crystal	symmetry	system	theory	remark	result
Mg4Zn3	R-3	neutral B interstitial, 28-atom cell, Zn-rich	hybrid DFT (HSE06)	doubtful: it includes the strain energy of another functional's geometry	formation enthalpy 1.97 eV
La2Pt4Zn3Al	P-4m2	neutral La-on-Pt antisite (site 2 of 3), 30-atom cell	r2SCAN-L	-	DOS within ~0.4 eV of EF 0.634 states/eV per atom
AlNi2V	Fm-3m, no. 225	Hg_Al center, sublattice concentration 1/8	r2SCAN+SOC	-	ΔE_sub 1.72 eV
MoWSb3	Cm	-	SOGGA	-	DOS within ~0.4 eV of EF 0.482 states/eV per atom; Mo2Sb3–W2Sb3 mixing energy (C2/m endmembers as reference) 1.716 meV per atom
BSi2As	I-42d	-	LAK	doubtful	average electron effective mass 0.31 mₑ
MoTi2	I4/mmm, no. 139	Zr_Ti center, sublattice concentration 1/18	BEEF-vdW	-	ΔE_sub 0.19 eV
Cu4HfY	P4/mmm, no. 123	Ag_Cu center (10-fold site), 12.5% Ag-doped	DFT (r2SCAN)	-	a-axis lattice constant 3.390 angstrom; lattice parameter c 8.660 angstrom; average distance from the dopant site to its 10 nearest neighbors 2.799 angstrom; change in average atomic volume 3.148 %
Sc2TiVO6	R3	neutral Sc vacancy (site 2 of 2), 40-atom cell	DFT (r2SCAN)	not the ground state	total magnetization of the cell 9 μB; largest single-site spin moment (m_max) 1.715 μB